Calculated properties

We ran r2SCAN on Bi2MgTiO6 (R3, No. 146) and found that its most intense Raman peak is 164 cm-1, its area % of the strongest Raman peak is 20, its Raman scattering efficiency of the most intense mode is 670 ×10⁻⁹ per cm per sr, its Raman scattering efficiency integrated over the whole spectrum is 3400 ×10⁻⁹ per cm per sr and its average electronic dielectric constant is 5.77.
We ran r2SCAN on L21 Co2MnAl and found that its square root of the per-axis mean-square displacement (MSD) of Co at 0 K is 0.038 angstrom, its square root of the per-axis mean-square displacement (MSD) of Mn at 0 K is 0.037 angstrom and its square root of the per-axis mean-square displacement (MSD) of Al at 0 K is 0.046 angstrom.
When AlTiNbO6 (P4_2nm, No. 102) is calculated with r2SCAN (remark: has imaginary modes), the most negative phonon frequency is -94 cm-1 and the highest phonon frequency ω_max is 844 cm-1.
We ran HSE06 on Sr2FeSbO6 (C2/m, No. 12) and found that its high-frequency dielectric constant ε_∞ is 4.26, its refractive index n is 2.06, its birefringence δ is 0.014, its below-bandgap Fresnel reflectance is 0.121 and its high-frequency polarizability α_∞ is 15.5 Å³ per formula unit.
When YAsP4 (P2_1/m, No. 11) (600 K) is calculated with r2SCAN, the median heat-carrier MFP is 34 nm, the v_median of heat-carrying phonons is 3.0 km/s and the median heat-carrier lifetime is 9.8 ps.
When Bi4Se5S (C2/m) is calculated with HSE06 + spin-orbit coupling, the intrinsic σ/τ along the most conductive axis at 300 K is 1.2 ×10¹⁸ per Ω m s, the intrinsic σ/τ along the most conductive axis at 600 K is 6.0 ×10¹⁸ per Ω m s, the intrinsic σ/τ along the most conductive axis at 900 K is 14 ×10¹⁸ per Ω m s, the σ/τ (no doping, second principal direction, T = 300 K) is 0.63 ×10¹⁸ per Ω m s, the σ/τ (no doping, second principal direction, T = 600 K) is 3.4 ×10¹⁸ per Ω m s and the σ/τ (no doping, second principal direction, T = 900 K) is 8.8 ×10¹⁸ per Ω m s.
We ran r2SCAN + spin-orbit coupling on electrons as charge carriers in K2PdCl4 (P4/mmm, No. 123) and found that its 300 K Seebeck coefficient when doped to 1e+18 carriers per cubic centimeter is -560 μV/K, its 300 K Seebeck coefficient when doped to 1e+19 carriers per cubic centimeter is -363 μV/K, its 300 K Seebeck coefficient when doped to 1e+20 carriers per cubic centimeter is -179 μV/K and its 300 K Seebeck coefficient when doped to 1e+21 carriers per cubic centimeter is -54 μV/K.
We ran r2SCAN on alpha-SrTa2O6 (300 K) and found that its force from third-order IFCs as % of that from second-order IFCs at classical thermal displacements is 14, its four-phonon percentage of the total scattering rate of heat-carrying phonons is 5 and its percentage of lattice thermal conductivity from wave-like tunnelling is 11.